compound & case & theory & remark & minimum segregation energy over all sites, relative to a substitutional site in bulk Ir (negative if bound) [eV] \\
\hline
Ta at the Σ9 symmetric tilt grain boundary with [1$\bar{1}$0] tilt axis and (221) habit plane in fcc Ir & one solute atom per 0.89 nm² & r²SCAN & this method missed its lab check & -0.27 \\